Calculated properties

Q: What does r2SCAN+rVV10 give for PdNiTe (P4/nmm)?
A: The heat of formation is -0.2 eV atom⁻¹.

Q: What does PBE give for Li3SbS4 (P-43m)?
A: The density is 1.91 g/cm^3 and the atomisation energy per atom is 3.26 eV atom⁻¹.

Q: What does r2SCAN+rVV10 give for Ga₂MgTe₄ (I4̄)?
A: The volume is 32 Å³/atom.

Task: estimate the r²SCAN result for BiNdBa₂O₆ (P2₁/c) (remark: 4f moments left out).
Answer: magnetic moment per atom 0.0 μ_B/atom

Q: What does r2SCAN+U give for V₂RuFe₃O₁₂ (Cc)?
A: The largest atomic magnetic moment is 3.92 μB and the saturation magnetisation μ_0M_s is 0.13 T.

Q: What does PBEsol, quasi-harmonic to first order give for Rh₄Zr₄Si₇ (I4/mmm)?
A: The orientationally averaged linear TEC α at T = 300 K (GGA-PBEsol) is 7.8 10⁻⁶/K, the PBEsol mean coefficient of linear thermal expansion (CLTE) between 300 and 1000 K is 8.5 10⁻⁶/K, the thermodynamic Gruneisen parameter γth from PBEsol at T = 300 K is 1.81 and the thermal pressure coefficient αK_T at 300 K (PBEsol) is 4.46 MPa/K.

Task: estimate the r²SCAN result for PbCu2SiS4 (Ama2).
Answer: volume 20 Å³/atom

Q: What does HSE06 give for KNa2Cu3Te3 (P4/nmm)?
A: The calculated Eg is 1.7 eV.